Relaxed structures from a DFT study of Co on Al's site in Ga3AlAs4 (P-43m)

They can include metastable forms and reference structures, such as a clean host or a free molecule. Learned potentials proposed many of the starting structures, and made any amorphous part.

A periodic cell (Al11As48CoGa36, charge -1, atomic moments summing to 2.6 μB), relaxed in r2SCAN:
96
Lattice="5.6712 11.3425 5.6712 5.6712 5.6712 -11.3425 -5.6712 11.3425 -5.6712" pbc="T T T"
As 1.416 15.595 -12.774
Ga 2.832 14.178 -11.351
Al -0.001 17.005 -11.357
Ga 2.84 19.846 -11.348
As 4.253 9.909 -9.925
As 1.416 12.759 -9.931
As -1.422 15.6 -9.932
As 4.253 15.594 -9.926
As 1.413 18.425 -9.936
As 4.253 21.267 -9.924
Ga 5.698 8.474 -8.528
Ga 2.841 11.335 -8.515
Ga -0.008 14.171 -8.511
Ga 5.681 14.179 -8.501
Ga 2.84 17.015 -8.506
Ga 0.001 19.843 -8.508
Ga 5.681 19.846 -8.506
Ga 2.838 22.688 -8.502
Ga 5.647 25.535 -8.533
As 4.252 7.087 -7.095
As 1.411 9.929 -7.094
As 7.082 9.923 -7.091
As -1.423 12.758 -7.092
As 4.257 12.756 -7.089
As 1.416 15.595 -7.095
As 7.101 15.598 -7.092
As 4.264 18.427 -7.084
As 1.417 21.267 -7.088
As 7.092 21.264 -7.081
As 4.263 24.102 -7.085
Ga 2.832 8.5 -5.68
Al -0.015 11.334 -5.673
Al 5.673 11.335 -5.67
Ga 2.835 14.172 -5.671
Ga 8.533 14.194 -5.65
Al 0.002 17.007 -5.67
Al 5.687 17.007 -5.668
Ga 2.838 19.841 -5.668
Ga 8.533 19.816 -5.697
Al 5.672 22.677 -5.672
Ga -2.856 14.145 -5.645
As 1.412 7.088 -4.257
As -1.431 9.924 -4.255
As 4.248 9.923 -4.256
As -4.31 12.709 -4.311
As 1.408 12.754 -4.26
As 7.089 12.758 -4.264
As -1.419 15.595 -4.261
As 4.256 15.595 -4.256
As 9.962 15.637 -4.293
As 1.409 18.43 -4.255
As 7.094 18.434 -4.256
As 4.252 21.271 -4.256
Ga -2.864 11.367 -2.864
Ga 8.524 16.989 -2.858
Ga 2.828 5.663 -2.831
Ga -0.009 8.506 -2.84
Ga 2.836 11.343 -2.833
Ga -0.005 14.174 -2.832
Ga 5.675 14.17 -2.834
Ga -2.834 17.01 -2.834
Ga 2.841 17.017 -2.834
Ga 5.668 19.841 -2.842
Ga 0.02 19.864 -2.811
Ga 2.813 22.66 -2.819
As 1.419 4.238 -1.419
As -1.413 7.079 -1.413
As 4.255 7.085 -1.416
As 1.417 9.922 -1.419
As -1.418 12.746 -1.42
As 4.259 12.755 -1.409
As 1.42 15.597 -1.419
As 7.087 15.6 -1.42
As -1.417 18.428 -1.417
As 4.258 18.43 -1.409
As 1.378 21.307 -1.382
Al 0 5.649 0
Ga 2.841 8.507 0.008
Al 0 11.338 0
Al 5.674 11.335 0.014
Ga 2.837 14.175 0.008
Ga 8.501 14.17 -0.003
Al 0.002 17.013 0.001
Al 5.67 17.006 0.001
Ga 2.81 19.864 -0.025
Co 0.003 22.658 0.002
As 1.411 7.082 1.409
As 4.251 9.927 1.428
As 1.416 12.75 1.414
As 7.087 12.762 1.421
As 4.261 15.593 1.42
As 1.416 18.431 1.415
Ga 2.832 17.008 2.832
Ga 2.862 11.373 2.862
Ga 5.646 14.145 2.861
As 4.313 12.703 4.311

A periodic cell (Al11As48CoGa36, charge +1, atomic moments summing to 1.2 μB), relaxed in r2SCAN:
96
Lattice="5.6712 11.3425 5.6712 5.6712 5.6712 -11.3425 -5.6712 11.3425 -5.6712" pbc="T T T"
Ga 0.004 14.209 -14.194
As 4.257 12.763 -12.754
As 1.421 15.597 -12.754
As 4.254 18.431 -12.757
Al 5.67 11.34 -11.342
Al -0.007 11.355 -11.337
Ga 2.839 14.18 -11.336
Al 0.006 17.014 -11.339
Al 5.671 17.017 -11.338
Ga 2.837 19.852 -11.346
Al 5.67 22.692 -11.339
As 4.252 9.917 -9.934
As 1.414 12.764 -9.923
As 7.082 12.769 -9.927
As -1.42 15.602 -9.922
As 4.247 15.61 -9.922
As 1.413 18.442 -9.928
As 7.08 18.449 -9.928
As 4.244 21.284 -9.925
As 7.086 24.107 -9.923
Ga 2.849 5.693 -8.53
Ga -0.002 8.516 -8.506
Ga 5.655 8.473 -8.537
Ga 2.834 11.344 -8.507
Ga 8.494 11.342 -8.513
Ga -2.857 11.367 -8.489
Ga -0.001 14.189 -8.503
Ga 5.663 14.186 -8.511
Ga 2.83 17.027 -8.503
Ga 8.507 17.054 -8.501
Ga 5.664 19.863 -8.509
Ga 2.83 22.699 -8.51
As 4.256 7.084 -7.082
As 1.418 9.929 -7.091
As 7.084 9.905 -7.11
As -1.409 12.756 -7.081
As 4.256 12.764 -7.093
As 1.414 15.608 -7.083
As 7.087 15.618 -7.1
As 4.251 18.442 -7.088
As 1.413 21.273 -7.091
As 7.087 21.269 -7.084
As 4.249 24.115 -7.095
As 9.985 18.348 -7.023
Ga 2.838 2.847 -5.672
Al 0.006 5.682 -5.675
Ga -2.849 8.535 -5.664
Ga 2.835 8.515 -5.669
Al 0.006 11.342 -5.66
Al 5.674 11.341 -5.688
Ga -2.86 14.145 -5.675
Ga 2.83 14.18 -5.67
Ga 8.525 14.217 -5.693
Al -0.015 17.015 -5.66
Al 5.659 17.016 -5.672
Co 11.337 17.01 -5.675
Ga 8.518 19.831 -5.689
Ga 2.825 19.851 -5.67
As 1.421 7.088 -4.251
As 4.257 9.935 -4.255
As -4.307 12.653 -4.306
As 1.415 12.769 -4.251
As 7.099 12.779 -4.274
As 4.247 15.599 -4.254
As 9.995 15.659 -4.305
As 7.082 18.435 -4.268
As -1.41 9.926 -4.245
As -1.436 15.58 -4.247
As 1.398 18.452 -4.233
As 4.23 21.27 -4.242
Ga -2.836 5.678 -2.834
Ga 2.838 5.673 -2.829
Ga 0.006 8.507 -2.829
Ga 5.669 8.509 -2.836
Ga -2.839 11.346 -2.838
Ga 2.838 11.353 -2.833
Ga -0.001 14.181 -2.825
Ga 5.666 14.176 -2.841
Ga 2.832 17.027 -2.833
Ga -0.022 19.892 -2.808
As 1.411 4.244 -1.412
As 4.25 7.095 -1.406
As 1.417 9.937 -1.418
As 4.252 12.769 -1.412
As 1.417 15.613 -1.419
As 7.097 15.597 -1.438
As -1.42 18.432 -1.419
As 4.248 18.445 -1.417
As 1.369 21.333 -1.34
Ga 2.829 8.517 0.002
Al 5.669 11.346 -0.003
Ga 2.831 14.19 0.002
As 4.242 9.947 1.424
As 7.073 12.768 1.418
As 4.259 15.595 1.422
Ga 5.657 14.163 2.855

A periodic cell (Al5As24CoGa18, net moment 2 μB), relaxed in HSE06:
48
Lattice="-5.6712 -5.6712 5.6712 -5.6712 5.6712 5.6712 -5.6712 0 -11.3425" pbc="T T T"
As -7.108 1.419 -7.082
Ga -8.528 -2.878 -5.677
Al -5.691 -0.004 -5.676
Ga -8.516 2.883 -5.689
As -7.11 -1.435 -4.267
As -9.922 1.445 -4.269
As -4.27 1.418 -4.267
As -9.938 -4.321 -4.239
Ga -14.143 -0.018 -2.861
Ga -8.513 0.006 -2.85
Ga -2.855 0.005 -2.861
Ga -11.326 2.878 -2.853
Ga -11.342 -2.87 -2.848
Ga -5.678 -2.835 -2.839
As -7.079 -4.248 -1.404
As -9.93 -1.421 -1.434
As -4.267 -1.407 -1.43
As -15.596 -1.341 -1.414
As -12.748 1.426 -1.439
As -7.087 1.413 -1.422
As -9.918 4.264 -1.406
Ga -8.513 -2.83 -0.002
Al -11.335 0.005 -0.006
Al -5.682 -0.006 0.008
Ga -8.5 2.834 0
As -12.754 -1.404 1.42
As -7.092 -1.431 1.437
As -1.43 -1.342 1.427
As -9.922 1.418 1.419
As -4.276 1.424 1.425
As -7.085 4.268 1.41
Ga -11.34 -2.827 2.833
Ga -8.503 0.008 2.849
Ga -5.662 2.881 2.847
Ga -5.674 -2.876 2.852
Ga -14.158 0.006 2.857
Ga -2.874 0.007 2.858
As -7.101 -4.319 4.259
As -9.911 -1.426 4.266
As -4.278 -1.433 4.274
As -7.081 1.447 4.258
Co -5.672 -5.666 5.669
Ga -8.496 -2.87 5.668
Al -11.325 0.007 5.672
Al -5.673 0.017 5.672
Ga -8.495 2.882 5.663
As -7.065 -1.435 7.064
As -9.899 1.423 7.089

A periodic cell (Al5As24CoGa18, charge -1, net moment 3 μB), relaxed in HSE06:
48
Lattice="-5.6712 -5.6712 5.6712 -5.6712 5.6712 5.6712 -5.6712 0 -11.3425" pbc="T T T"
As -7.087 1.415 -7.103
Ga -8.523 -2.844 -5.651
Al -5.672 0.006 -5.686
Ga -8.519 2.843 -5.705
As -9.949 -4.272 -4.277
As -7.082 -1.407 -4.259
As -9.929 1.428 -4.257
As -4.259 1.419 -4.262
Ga -11.321 -2.844 -2.852
Ga -5.671 -2.826 -2.831
Ga -8.512 0.006 -2.841
Ga -2.822 0.03 -2.825
Ga -11.375 2.844 -2.846
As -7.085 -4.252 -1.412
As -9.931 -1.404 -1.411
As -4.243 -1.415 -1.418
As -12.772 1.414 -1.414
As -7.087 1.42 -1.419
As -9.926 4.256 -1.428
Ga -8.508 -2.827 -0.002
Al -11.356 0.007 0.004
Al -5.659 0.006 -0.004
Ga -8.508 2.846 -0.003
As -12.772 -1.415 1.416
As -7.085 -1.405 1.409
As -9.927 1.421 1.417
As -4.242 1.415 1.413
As -7.091 4.254 1.426
Ga -11.344 -2.826 2.828
Ga -5.694 -2.844 2.849
Ga -14.194 0.03 2.821
Ga -8.504 0.005 2.838
Ga -2.826 -0.032 2.823
Ga -5.64 2.844 2.844
As -7.065 -4.272 4.274
As -9.933 -1.407 4.256
As -4.26 -1.419 4.26
As -7.087 1.429 4.254
As -4.279 4.277 4.278
Ga -8.492 -2.845 5.646
Co -5.673 -5.667 5.672
Al -11.345 0.005 5.684
Al -5.674 0.002 5.671
Ga -8.498 2.843 5.702
As -7.085 -1.42 7.083
As -9.929 1.415 7.101
As -7.067 4.274 7.064
Ga -8.519 -0.031 8.517

A periodic cell (Al5As24CoGa18, charge -2, net moment 2 μB), relaxed in HSE06 with forces of up to 0.11 eV/Å left:
48
Lattice="-5.6712 -5.6712 5.6712 -5.6712 5.6712 5.6712 -5.6712 0 -11.3425" pbc="T T T"
As -9.948 -1.427 -7.064
As -7.081 1.409 -7.109
Al -5.668 0.007 -5.689
Ga -8.515 2.855 -5.735
Ga -8.554 -2.872 -5.621
As -10.015 -4.329 -4.339
As -7.092 -1.397 -4.264
As -9.931 1.451 -4.26
Ga -11.296 -2.87 -2.882
Ga -5.678 -2.807 -2.826
Ga -8.518 0.021 -2.844
Ga -2.794 0.069 -2.797
Ga -11.406 2.857 -2.845
As -7.09 -4.245 -1.412
As -9.938 -1.398 -1.417
As -4.234 -1.409 -1.42
As -12.778 1.412 -1.406
As -7.083 1.432 -1.42
As -9.923 4.26 -1.436
Ga -8.509 -2.808 -0.001
Al -11.362 0.006 0.007
Al -5.656 0.006 -0.007
Ga -8.508 2.858 -0.001
As -9.926 -4.246 1.411
As -12.783 -1.41 1.42
As -7.079 -1.399 1.417
As -1.416 -1.369 1.415
As -9.934 1.432 1.419
As -4.237 1.41 1.403
As -7.094 4.26 1.435
Ga -11.339 -2.808 2.825
Ga -8.499 0.022 2.842
Ga -2.847 -0.047 2.842
Ga -14.222 0.069 2.796
Ga -5.611 2.854 2.84
Ga -5.719 -2.87 2.878
As -7 -4.329 4.336
As -9.924 -1.397 4.262
As -7.085 1.451 4.259
Ga -8.461 -2.871 5.617
Al -11.349 0.007 5.688
Al -5.673 0.01 5.671
Ga -8.499 2.857 5.732
Co -5.669 5.542 5.666
As -7.067 -1.428 7.062
As -9.934 1.41 7.106
Ga -8.497 -0.045 8.496
As -9.924 -1.373 9.921

A periodic cell (Al5As24CoGa18, charge +2), relaxed in HSE06:
48
Lattice="-5.6712 -5.6712 5.6712 -5.6712 5.6712 5.6712 -5.6712 0 -11.3425" pbc="T T T"
Ga -8.493 0.049 -8.509
As -7.103 1.444 -7.067
Ga -8.505 -2.834 -5.723
Al -5.683 0.001 -5.648
Ga -8.526 2.869 -5.623
As -10.024 -4.347 -4.358
As -7.113 -1.439 -4.258
As -9.913 1.411 -4.252
As -12.773 -1.403 -4.238
As -4.236 1.411 -4.232
Ga -11.28 2.868 -2.864
Ga -11.387 -2.842 -2.843
Ga -8.488 -0.01 -2.821
Ga -2.839 -0.044 -2.822
Ga -5.661 2.822 -2.825
As -12.751 1.446 -1.452
As -9.912 -1.448 -1.44
As -4.286 -1.412 -1.414
As -7.081 1.413 -1.407
As -9.928 4.275 -1.407
As -15.695 -1.295 -1.307
Ga -8.507 -2.861 -0.006
Al -11.334 -0.001 -0.037
Al -5.683 0.001 0.036
Ga -8.508 2.826 -0.005
As -1.338 -1.31 1.319
As -7.1 -1.452 1.434
As -12.73 -1.412 1.413
As -9.927 1.411 1.405
As -7.089 4.275 1.405
As -4.266 1.45 1.453
Ga -5.629 -2.839 2.839
Ga -14.176 -0.045 2.818
Ga -8.523 -0.015 2.816
Ga -11.351 2.821 2.818
Ga -5.735 2.87 2.86
As -4.244 -1.406 4.239
As -12.777 1.41 4.224
As -7.102 1.411 4.25
As -9.899 -1.441 4.253
As -6.99 -4.349 4.356
Al -11.332 -0.003 5.644
Ga -8.491 2.865 5.62
Co -5.68 -5.657 5.68
Ga -8.504 -2.838 5.718
Al -5.673 0.013 5.671
As -9.919 1.441 7.07
Ga -8.523 0.051 8.505

A periodic cell (Al5As24CoGa18, charge +2), relaxed in HSE06:
48
Lattice="-5.6712 -5.6712 5.6712 -5.6712 5.6712 5.6712 -5.6712 0 -11.3425" pbc="T T T"
As -9.927 -1.409 -7.084
As -7.101 1.423 -7.078
Ga -8.494 -2.832 -5.713
Al -5.673 0 -5.659
Ga -8.508 2.856 -5.635
As -9.942 -4.281 -4.282
As -7.103 -1.424 -4.261
As -9.913 1.418 -4.256
Ga -11.38 -2.838 -2.837
Ga -8.495 -0.005 -2.831
Ga -2.852 -0.031 -2.84
Ga -5.663 2.822 -2.825
Ga -11.286 2.86 -2.85
As -7.097 -4.252 -1.431
As -15.61 -1.369 -1.391
As -9.915 -1.432 -1.435
As -4.28 -1.412 -1.423
As -12.744 1.435 -1.442
As -7.084 1.415 -1.411
As -9.919 4.271 -1.407
Ga -8.508 -2.847 -0.006
Al -11.335 -0.004 -0.018
Al -5.683 -0.002 0.018
Ga -8.508 2.823 -0.002
As -9.915 -4.251 1.424
As -12.736 -1.413 1.422
As -7.098 -1.437 1.429
As -1.417 -1.381 1.399
As -9.926 1.413 1.411
As -4.269 1.439 1.44
As -7.096 4.273 1.406
Ga -5.636 -2.834 2.835
Ga -14.163 -0.032 2.836
Ga -8.517 -0.01 2.827
Ga -2.849 0.035 2.842
Ga -11.351 2.823 2.819
Ga -5.729 2.861 2.844
As -7.074 -4.28 4.278
As -9.912 -1.427 4.254
As -7.104 1.421 4.253
Ga -8.51 2.855 5.633
Co -5.678 -5.662 5.676
Ga -8.516 -2.831 5.706
Al -11.339 -0.002 5.653
Al -5.675 0.019 5.672
As -7.089 -1.408 7.088
As -9.922 1.423 7.081
Ga -8.496 0.037 8.497

A periodic cell (Al5As24CoGa18, charge -4), relaxed in HSE06:
48
Lattice="-5.6712 -5.6712 5.6712 -5.6712 5.6712 5.6712 -5.6712 0 -11.3425" pbc="T T T"
Ga -8.444 -0.116 -8.568
As -9.93 -1.439 -7.072
As -7.074 1.39 -7.136
As -10.062 4.387 -6.935
Ga -8.542 2.867 -5.784
Co -11.331 -5.664 -5.665
Al -11.335 -0.019 -5.662
Al -5.655 0.031 -5.696
Ga -8.576 -2.887 -5.585
As -10.051 -4.398 -4.379
As -12.606 4.389 -4.395
As -12.739 -1.441 -4.256
As -7.074 -1.372 -4.253
As -9.932 1.46 -4.259
Ga -11.259 -2.892 -2.899
Ga -11.462 2.867 -2.869
Ga -5.662 -2.774 -2.801
Ga -14.226 -0.116 -2.763
Ga -8.512 0.045 -2.841
Ga -2.76 0.088 -2.783
As -7.078 -4.216 -1.387
As -9.935 -1.366 -1.404
As -4.196 -1.404 -1.398
As -12.804 1.398 -1.389
As -7.069 1.449 -1.412
As -9.935 4.254 -1.445
Ga -8.5 -2.763 0.01
Al -11.373 0.021 0.02
Al -5.63 0.019 -0.004
Ga -8.503 2.881 0.004
As -9.92 -4.216 1.407
As -12.8 -1.405 1.413
As -7.065 -1.365 1.425
As -4.196 1.397 1.403
As -9.935 1.454 1.428
As -7.068 4.249 1.455
Ga -11.34 -2.779 2.819
Ga -14.232 0.089 2.795
Ga -5.736 -2.894 2.912
Ga -8.491 0.047 2.855
Ga -5.539 2.864 2.883
As -9.928 -1.372 4.268
As -7.068 1.458 4.275
As -6.942 -4.399 4.396
Ga -8.423 -2.886 5.596
Al -11.345 0.03 5.714
Ga -8.454 2.868 5.795
As -9.92 1.393 7.146

A periodic cell (Al5As24CoGa18, charge -4), relaxed in HSE06 with forces of up to 0.10 eV/Å left:
48
Lattice="-5.6712 -5.6712 5.6712 -5.6712 5.6712 5.6712 -5.6712 0 -11.3425" pbc="T T T"
As -7.019 -1.336 -9.98
Ga -8.479 -0.062 -8.526
As -9.925 -1.415 -7.068
As -7.071 1.404 -7.098
As -9.918 4.247 -7.087
Al -11.33 0.005 -5.669
Al -5.658 0.013 -5.677
Ga -8.506 2.837 -5.715
Ga -8.547 -2.857 -5.605
As -9.996 -4.292 -4.281
As -12.73 -1.413 -4.266
As -7.077 -1.39 -4.252
As -9.939 1.449 -4.25
Ga -11.294 -2.842 -2.842
Ga -5.667 -2.805 -2.814
Ga -14.173 -0.054 -2.823
Ga -8.514 0.026 -2.836
Ga -2.794 0.068 -2.798
Ga -11.408 2.873 -2.845
As -7.077 -4.245 -1.394
As -9.93 -1.382 -1.392
As -4.226 -1.401 -1.408
As -12.784 1.421 -1.394
As -7.076 1.436 -1.411
As -9.924 4.265 -1.418
Co -16.936 -0.034 -0.056
Ga -8.5 -2.809 0.011
Al -11.356 0.026 0.016
Al -5.654 0.006 -0.006
Ga -8.496 2.867 0.008
As -9.925 -4.245 1.415
As -12.782 -1.39 1.415
As -7.073 -1.388 1.427
As -9.926 1.44 1.428
As -4.232 1.404 1.401
As -7.069 4.273 1.438
Ga -11.341 -2.803 2.823
Ga -14.213 0.07 2.822
Ga -5.614 2.83 2.841
Ga -5.715 -2.853 2.891
Ga -8.497 0.024 2.857
As -7.038 -4.294 4.333
As -9.938 -1.387 4.273
As -7.077 1.445 4.279
Ga -8.476 -2.84 5.632
Al -11.333 0.03 5.703
Ga -8.48 2.872 5.747
As -9.922 1.424 7.133

A periodic cell (Al5As24CoGa18, charge -3, net moment 1 μB), relaxed in HSE06:
48
Lattice="-5.6712 -5.6712 5.6712 -5.6712 5.6712 5.6712 -5.6712 0 -11.3425" pbc="T T T"
As -9.927 -1.435 -7.071
As -7.077 1.395 -7.117
As -9.959 4.288 -7.009
Al -5.662 -0.003 -5.698
Ga -8.518 2.813 -5.732
Ga -8.549 -2.89 -5.608
As -9.997 -4.345 -4.317
As -12.739 -1.434 -4.255
As -7.078 -1.406 -4.262
As -9.932 1.431 -4.251
As -4.276 1.42 -4.276
As -12.669 4.3 -4.303
Ga -11.284 -2.892 -2.871
Ga -5.665 -2.805 -2.824
Ga -14.202 -0.064 -2.801
Ga -8.514 0.007 -2.839
Ga -2.831 0.035 -2.834
Ga -11.411 2.822 -2.844
As -7.082 -4.243 -1.401
As -9.943 -1.402 -1.404
As -4.222 -1.413 -1.403
As -12.784 1.399 -1.389
As -7.089 1.429 -1.428
As -9.922 4.241 -1.441
Ga -8.511 -2.803 0.001
Al -11.355 0.004 0.027
Al -5.65 0.013 -0.023
Ga -8.5 2.867 0.004
As -12.791 -1.42 1.414
As -7.073 -1.375 1.393
As -9.918 1.425 1.422
As -4.229 1.404 1.406
As -7.074 4.254 1.452
Ga -11.346 -2.8 2.823
Ga -5.704 -2.829 2.848
Ga -2.803 -0.071 2.802
Ga -8.496 0 2.844
Ga -14.205 0.062 2.816
Ga -5.589 2.85 2.87
As -7.111 -4.232 4.239
As -9.951 -1.373 4.267
As -7.081 1.431 4.256
Co -5.743 -5.629 5.574
Ga -8.496 -2.82 5.638
Al -11.356 0.014 5.704
Al -5.674 -0.002 5.668
Ga -8.466 2.854 5.748
As -9.924 1.41 7.117

A periodic cell (Al5As24CoGa18, net moment 4 μB), relaxed in HSE06 with forces of up to 0.12 eV/Å left:
48
Lattice="-5.6712 -5.6712 5.6712 -5.6712 5.6712 5.6712 -5.6712 0 -11.3425" pbc="T T T"
Ga -8.495 0.004 -8.514
As -7.081 1.427 -7.094
Ga -8.518 -2.834 -5.676
Al -5.671 0.004 -5.675
Ga -8.521 2.838 -5.681
As -9.966 -4.261 -4.277
As -7.087 -1.416 -4.256
As -9.919 1.413 -4.251
As -12.725 4.271 -4.274
Ga -11.337 -2.823 -2.839
Ga -5.672 -2.834 -2.835
Ga -8.503 -0.003 -2.832
Ga -2.824 0.002 -2.826
Ga -11.347 2.832 -2.843
As -9.925 -1.409 -1.407
As -4.25 -1.417 -1.414
As -12.769 1.419 -1.415
As -7.087 1.42 -1.418
As -9.93 4.255 -1.423
Ga -8.507 -2.834 -0.002
Al -11.35 0.006 0.001
Al -5.665 0.006 -0.001
Co -0.006 0.003 0.003
Ga -8.508 2.841 -0.003
As -9.922 -4.254 1.419
As -12.765 -1.418 1.411
As -7.09 -1.409 1.405
As -9.927 1.421 1.415
As -4.247 1.421 1.414
As -7.086 4.254 1.421
Ga -11.344 -2.834 2.833
Ga -5.679 -2.824 2.835
Ga -14.192 0.001 2.821
Ga -8.513 -0.003 2.829
Ga -5.665 2.836 2.841
As -4.253 -1.41 4.249
As -12.765 1.416 4.248
As -7.094 1.414 4.247
As -7.05 -4.261 4.276
As -9.929 -1.415 4.253
As -4.295 4.279 4.28
Ga -8.498 -2.834 5.67
Al -11.345 0.003 5.674
Al -5.673 0.007 5.671
Ga -8.495 2.836 5.674
As -7.093 -1.409 7.092
As -9.935 1.425 7.094
Ga -8.52 0.004 8.511

A periodic cell (Al5As24CoGa18, charge +1, net moment 3 μB), relaxed in HSE06:
48
Lattice="-5.6712 -5.6712 5.6712 -5.6712 5.6712 5.6712 -5.6712 0 -11.3425" pbc="T T T"
As -7.114 1.431 -7.075
Ga -8.519 -2.867 -5.703
Al -5.698 -0.005 -5.669
Ga -8.509 2.882 -5.65
As -7.115 -1.447 -4.263
As -9.924 1.441 -4.264
As -4.276 1.415 -4.267
As -9.934 -4.334 -4.239
Ga -14.132 0.01 -2.877
Ga -2.868 -0.005 -2.87
Ga -11.365 -2.865 -2.843
Ga -8.514 -0.004 -2.848
Ga -5.669 2.834 -2.83
Ga -11.299 2.881 -2.846
As -9.927 -1.436 -1.435
As -4.274 -1.405 -1.432
As -15.578 -1.329 -1.414
As -12.746 1.434 -1.443
As -7.092 1.404 -1.421
As -9.919 4.268 -1.399
Ga -8.514 -2.846 -0.003
Al -11.329 0.004 -0.009
Al -5.685 -0.003 0.013
Ga -8.5 2.828 -0.001
As -12.743 -1.404 1.425
As -7.095 -1.441 1.431
As -1.438 -1.325 1.436
As -9.914 1.41 1.419
As -4.274 1.438 1.431
As -7.087 4.275 1.405
Ga -5.658 -2.866 2.839
Ga -8.501 -0.003 2.845
Ga -11.345 2.827 2.826
Ga -5.697 2.884 2.84
Ga -14.144 -0.013 2.867
Ga -2.883 0.03 2.873
As -7.101 -4.325 4.256
As -9.908 -1.433 4.262
As -4.283 -1.433 4.271
As -12.748 1.421 4.263
As -7.083 1.444 4.259
Ga -8.496 2.887 5.636
Ga -8.502 -2.858 5.684
Al -11.32 0.005 5.664
Al -5.674 0.023 5.672
Co -5.674 5.666 5.664
As -7.066 -1.432 7.065
As -9.898 1.434 7.084

A periodic cell (Al5As24CoGa18, charge +1, net moment 1 μB), relaxed in HSE06:
48
Lattice="-5.6712 -5.6712 5.6712 -5.6712 5.6712 5.6712 -5.6712 0 -11.3425" pbc="T T T"
As -7.107 1.42 -7.069
Ga -8.5 -2.851 -5.717
Al -5.683 -0.009 -5.667
Ga -8.512 2.87 -5.67
As -9.936 -4.272 -4.274
As -7.112 -1.431 -4.262
As -9.925 1.443 -4.263
As -4.252 1.412 -4.248
Ga -11.319 2.882 -2.862
Ga -11.379 -2.862 -2.844
Ga -8.515 0.002 -2.844
Ga -2.844 -0.022 -2.834
Ga -5.668 2.832 -2.829
As -12.747 1.427 -1.46
As -7.097 -4.256 -1.428
As -9.929 -1.434 -1.434
As -4.278 -1.419 -1.425
As -15.58 -1.326 -1.392
As -7.085 1.404 -1.414
As -9.919 4.26 -1.406
Ga -8.511 -2.842 -0.002
Al -11.344 0.004 -0.018
Al -5.675 -0.004 0.017
Ga -8.502 2.822 0.002
As -12.741 -1.416 1.417
As -7.087 -1.44 1.439
As -1.443 -1.327 1.408
As -9.927 1.405 1.413
As -4.273 1.425 1.445
As -7.085 4.265 1.413
Ga -5.64 -2.87 2.849
Ga -14.171 -0.026 2.83
Ga -8.501 0.003 2.843
Ga -11.35 2.829 2.823
Ga -2.868 0.013 2.865
Ga -5.672 2.882 2.857
As -7.1 -4.275 4.295
As -9.916 -1.417 4.257
As -4.276 -1.419 4.27
As -7.078 1.443 4.255
Ga -8.495 2.871 5.647
Ga -8.526 -2.842 5.698
Al -11.334 0.004 5.666
Al -5.672 0.019 5.674
Co -5.669 5.657 5.666
As -7.072 -1.421 7.065
As -9.9 1.423 7.077
Ga -8.477 -0.008 8.476

A periodic cell (Al5As24CoGa18, charge +2), relaxed in DD-RSH-CAM with forces of up to 0.10 eV/Å left:
48
Lattice="-5.6712 -5.6712 5.6712 -5.6712 5.6712 5.6712 -5.6712 0 -11.3425" pbc="T T T"
Co -5.676 0.014 -11.311
As -7.065 1.415 -7.095
Ga -8.485 -2.788 -5.733
Al -5.661 -0.001 -5.667
Ga -8.491 2.835 -5.669
As -9.926 -4.261 -4.344
As -7.086 -1.412 -4.253
As -9.895 1.406 -4.27
As -12.764 -1.378 -4.246
As -4.229 1.396 -4.237
Ga -11.354 -2.828 -2.86
Ga -11.275 2.865 -2.888
Ga -14.181 0.048 -2.831
Ga -8.496 -0.01 -2.817
Ga -2.842 -0.037 -2.796
Ga -5.655 2.803 -2.825
As -9.922 -1.433 -1.425
As -4.305 -1.436 -1.418
As -7.075 1.405 -1.395
As -12.745 1.46 -1.445
As -9.925 4.27 -1.422
As -15.61 -1.351 -1.309
Ga -8.509 -2.853 -0.004
Al -11.336 0.002 -0.03
Al -5.677 -0.006 0.035
Ga -8.508 2.827 -0.002
As -1.437 -1.378 1.32
As -12.714 -1.434 1.411
As -7.089 -1.445 1.425
As -9.934 1.406 1.398
As -4.268 1.467 1.437
As -7.097 4.273 1.422
Ga -14.173 -0.05 2.794
Ga -8.513 -0.011 2.811
Ga -2.836 0.052 2.824
Ga -11.361 2.801 2.816
Ga -5.66 -2.84 2.863
Ga -5.732 2.87 2.874
As -9.925 -1.415 4.244
As -4.256 -1.383 4.247
As -12.787 1.396 4.229
As -7.113 1.408 4.261
As -7.074 -4.289 4.367
Ga -8.534 2.819 5.65
Ga -8.515 -2.79 5.718
Al -11.358 -0.015 5.655
Al -5.674 0.027 5.671
As -9.964 1.406 7.091

A periodic cell (Al5As24CoGa18, charge +1, net moment 1 μB), relaxed in DD-RSH-CAM with forces of up to 0.11 eV/Å left:
48
Lattice="-5.6712 -5.6712 5.6712 -5.6712 5.6712 5.6712 -5.6712 0 -11.3425" pbc="T T T"
As -9.943 -1.399 -7.069
As -7.078 1.415 -7.074
Co -11.34 -5.666 -5.668
Ga -8.495 -2.831 -5.702
Al -11.341 0.028 -5.668
Al -5.662 0.002 -5.669
Ga -8.5 2.855 -5.687
As -12.737 -1.398 -4.274
As -7.088 -1.411 -4.267
As -9.917 1.437 -4.268
As -9.885 -4.229 -4.218
Ga -14.148 -0.006 -2.856
Ga -11.314 2.862 -2.85
Ga -11.364 -2.837 -2.84
Ga -5.675 -2.831 -2.841
Ga -8.506 0.007 -2.844
Ga -2.852 -0.024 -2.843
As -7.089 -4.243 -1.414
As -15.56 -1.366 -1.416
As -9.929 -1.405 -1.42
As -4.274 -1.415 -1.413
As -12.745 1.427 -1.434
As -7.078 1.416 -1.413
As -9.92 4.264 -1.402
Ga -8.51 -2.827 0
Al -11.337 0.017 -0.001
Al -5.676 0.002 0.007
Ga -8.496 2.833 0.004
As -9.925 -4.245 1.419
As -12.741 -1.411 1.405
As -7.087 -1.417 1.432
As -1.466 -1.378 1.448
As -9.924 1.423 1.417
As -4.274 1.425 1.421
As -7.076 4.269 1.417
Ga -11.339 -2.825 2.84
Ga -5.646 -2.844 2.849
Ga -14.154 -0.029 2.845
Ga -8.503 0.01 2.849
Ga -2.863 0.022 2.86
Ga -5.662 2.867 2.852
As -7.142 -4.233 4.248
As -9.929 -1.4 4.268
As -7.077 1.441 4.261
Ga -8.523 -2.82 5.694
Al -11.346 0.011 5.672
Ga -8.504 2.855 5.664
As -9.922 1.418 7.089
